Calculated properties

With ωB97M-V//ωB97X-D3(BJ), we obtain for the gas-phase ion-pair formation e⁻ + SeH(OtBu) → Se(OtBu)⁺ + H⁻ + e⁻ (remark: not checked against measurements) a thermochemical threshold energy at 0 K of 10.35 eV.